With PBEsol, we obtain for rhombohedral Lu2O3 in R3m a lowest optical phonon at the zone centre (negative if imaginary) of 75.90 cm⁻¹.
Calculations on hexagonal Ag3Sb in P-6m2 (-2% biaxial strain in the (0001) plane) with PET-MAD-S 1.6 (machine-learned potential) yield an energy relative to the unstrained cell of 6.248 meV/atom and a mean in-plane stress, positive in tension of -2.626 GPa.
With PET-OMat-S (machine-learned potential), we obtain for tetragonal MoWO5 in I4mm (remark: without LO-TO splitting) a highest zone-center phonon frequency of 926 cm-1.
With PBEsol, we obtain for trigonal MnVAsP in P3m1 (at 1.5 GPa) a net magnetic moment of 0.38 μB/atom.
With PET-MAD-S 1.6 (machine-learned potential), we obtain for orthorhombic PdAuAg2 in Pmm2 (-2% biaxial strain in the (001) plane) a volume of 16.5 Å³/atom.
Calculations on CaZrC4 in P-1 (+1.2% biaxial strain in the (001) plane) with LDA (remark: doubtful: it includes the strain energy of another functional's geometry) yield an energy relative to the unstrained cell of 3.884 meV/atom.
With revPBE+D3(BJ), we obtain for rhombohedral ordered AlP0.5As0.5 in R3m a formation energy of -0.45 eV/atom.
Calculations on orthorhombic LiYAgP2 in Pmmm with r2SCAN (remark: doubtful: it includes the strain energy of another functional's geometry) yield a formation energy of -0.76 eV/atom.
Calculations on Ta3Hf2CrSb2 in Pm with SevenNet-0 (machine-learned potential) yield a volume of 19.0 Å³/atom.
Calculations on tetragonal Ca2FeMoAs4 in P-4m2 (at 6 GPa) with PET-OMat-S (machine-learned potential) yield a volume of 18.8 Å³/atom.
With PW91, we obtain for rock-salt CaTe in Fm-3m (at 0.5 GPa) a mean electron effective mass of 0.36 m_e.
Calculations on cubic TiSiO4 in F-43m (-1.5% biaxial strain in the (001) plane) with SevenNet-0+D3(BJ) (machine-learned potential) yield a volume of 20.6 Å³/atom.
With PBE, we obtain for hexagonal NbSiC2 in P63mc a density of states within about 0.2 eV of the Fermi level of 0.443 states/eV per atom.
Calculations on rhombohedral CaZnFe4O8 in R3m with SevenNet-0 (machine-learned potential) yield a bulk modulus of 134 GPa.
Calculations on ScAl2N3 in P3m1 (+1% biaxial strain in the (0001) plane) with PBE yield a volume of 12.2 Å³/atom.
Calculations on Mg4SnSiO8 in P3m1 (+1.5% uniaxial strain along [0001]) with revTPSS yield a mean electron effective mass of 0.40 m_e.
With LDA, we obtain for a 2D form of MoS2 (+1.2% biaxial strain in its plane) a mean electron effective mass of 0.41 m_e.
With rigid-ion Morse (force field), we obtain for SiZrO4 in I-4m2 (-3.6% biaxial strain in the (001) plane, other dimensions held) (remark: doubtful: it relaxed to a cell whose proportions differ from the given one's by over 8%) a lowest optical phonon at the zone centre (negative if imaginary) of 145.5 cm⁻¹.
Calculations on TaNbVN3 in P3m1 (+2% uniaxial strain along [1-100]) with LDA yield a lattice constant a of 2.897 Å, a lattice constant c of 8.285 Å, a density of 10.25 g/cm³, a mean distance to the nearest neighbour of 2.137 Å, a shortest distance from V to its first shell of neighbours of 2.086 Å and a longest distance from V to its first shell of neighbours of 2.117 Å.
With PBE+D3(BJ), we obtain for tetragonal LuOBiS2 in P4/nmm a density of 7.450 g/cm³, a mean distance to the nearest neighbour of 2.452 Å, a lattice constant a of 3.860 Å, a lattice constant c of 13.88 Å and a mean distance from the Lu site to its 4 nearest neighbours of 2.220 Å.
With AM05, we obtain for tetragonal Fe6PtAu in P4/mmm (remark: doubtful: it includes the strain energy of another functional's geometry) a formation energy of 0.04 eV/atom.
With mBJ, we obtain for GeSiO4 in P21 (-0.8% uniaxial strain along [001]) a hole mass (harmonic mean over directions) of 3.711 m_e.
With PBEsol, we obtain for monoclinic Fe3Ni2 in C2/m (+1.2% biaxial strain in the (100) plane) a volume of 11.0 Å³/atom.
With SCAN, we obtain for hexagonal RuBNP in P-6m2 (remark: doubtful: it includes the strain energy of another functional's geometry) a formation energy of 0.33 eV/atom.
Calculations on orthorhombic InAlAsN in Pmm2 (-0.75% biaxial strain in the (001) plane) with PBE+D3 (remark: doubtful: the k-mesh, or the interpolation on it, may be too coarse) yield a density of states within about 0.2 eV of the Fermi level of 0.270 states/eV per atom.
Calculations on orthorhombic Pt3ZnO6 in Cmmm (+1.5% uniaxial strain along [100]) with r2SCAN yield a lattice constant a of 7.233 Å, a lattice constant b of 9.908 Å, a lattice constant c of 3.173 Å, a density of 10.90 g/cm³, a mean distance to the nearest neighbour of 2.022 Å and a shortest distance from O to its first shell of neighbours of 1.975 Å.
Calculations on a 2D form of SnSSe (on the lattice of WSSe) with LDA yield a lowest optical phonon at the zone centre (negative if imaginary) of 75.42 cm⁻¹.
Calculations on MnCoPd2 in Pmmm (+1% uniaxial strain along [001]) with LAK (remark: doubtful: the cells may be in different spin or electronic states, so their differences needn't come from the stated change) yield a density of states within about 0.2 eV of the Fermi level of 0.405 states/eV per atom, a mean Fermi velocity of 5.958 10⁵ m/s, a spin polarisation near the Fermi level of -39.92 % and a largest spin moment on one atom of 4.049 μB.
With PBEsol, we obtain for Li2ZnSnSe4 in I-4 (+2% biaxial strain in the (001) plane) a hole mass (harmonic mean over directions) of 0.411 m_e.
Calculations on orthorhombic Hf3Ti4N7 in Immm with r2SCAN yield a volume of 10.5 Å³/atom.
With LDA, we obtain for Ga3AlAs4 in Pm a hole mass (harmonic mean over directions) of 0.133 m_e.
Calculations on α-NaOH in Cmcm (+4.5% biaxial strain in the (001) plane) with SCAN yield a calculated band gap of 3.25 eV.